First-principles data

DD-r2SCANH with spin-orbit coupling gives monoclinic Sn3Be2Se3S3Br4 (P2/m) a calculated band gap of 2.31 eV.

r²SCAN predicts that tetragonal tungsten copper silicide W8CuSi15 (P4mm) has a calculated band gap of 0.00 eV.

DD-r2SCANH with spin-orbit coupling predicts that chalcopyrite zinc tin nitride (I-42d) has a calculated band gap of 1.16 eV.

HSE gives hexagonal sodium niobium telluride NaNbTe2 (P63/mmc) a calculated band gap of 0.81 eV.

HSE gives Ac2Si2S7 (P-1) a calculated band gap of 3.57 eV.

HSE predicts that AlSbO3 (P6322) has a calculated band gap of 3.70 eV.

DD-r2SCANH with spin-orbit coupling predicts that tetragonal Ca4Sr4Ba4H5F19 (P-42m) has a calculated band gap of 6.75 eV.

r²SCAN predicts that monoclinic BeZnPN3 (Cc) has a calculated band gap of 4.66 eV.